Simulation summary

We ran DFT-r2SCAN on La2Ir2Sn (space group C2/c) and found that its imaginary part of the dielectric constant due to interband transitions at 0.5 eV is 62, its imaginary part of the dielectric constant due to interband transitions at 0.75 eV is 34, its imaginary part of the dielectric constant due to interband transitions at 1 eV is 32, its imaginary part of the dielectric constant due to interband transitions at 1.25 eV is 25, its imaginary part of the dielectric constant due to interband transitions at 1.5 eV is 22 and its imaginary part of the dielectric constant due to interband transitions at 2 eV is 19.

We ran DFT-r2SCAN on SrMg3Ag2 (space group C2/m) and found that its imaginary part of the dielectric constant due to interband transitions at 0.5 eV is 140, its imaginary part of the dielectric constant due to interband transitions at 0.75 eV is 66, its imaginary part of the dielectric constant due to interband transitions at 1 eV is 34, its imaginary part of the dielectric constant due to interband transitions at 1.25 eV is 20, its imaginary part of the dielectric constant due to interband transitions at 1.5 eV is 14 and its imaginary part of the dielectric constant due to interband transitions at 2 eV is 6.3.

We ran DFT-r2SCAN on V12MoSi3 (space group Pmmm) and found that its imaginary part of the dielectric constant due to interband transitions at 0.5 eV is 138, its imaginary part of the dielectric constant due to interband transitions at 0.75 eV is 86, its imaginary part of the dielectric constant due to interband transitions at 1 eV is 68, its imaginary part of the dielectric constant due to interband transitions at 1.25 eV is 52, its imaginary part of the dielectric constant due to interband transitions at 1.5 eV is 43 and its imaginary part of the dielectric constant due to interband transitions at 2 eV is 28.

When Pd6AuZn5 (space group Immm) is calculated with DFT-r2SCAN, the imaginary part of the dielectric constant due to interband transitions at 0.5 eV is 65, the imaginary part of the dielectric constant due to interband transitions at 0.75 eV is 21, the imaginary part of the dielectric constant due to interband transitions at 1 eV is 17, the imaginary part of the dielectric constant due to interband transitions at 1.25 eV is 16, the imaginary part of the dielectric constant due to interband transitions at 1.5 eV is 15 and the imaginary part of the dielectric constant due to interband transitions at 2 eV is 13.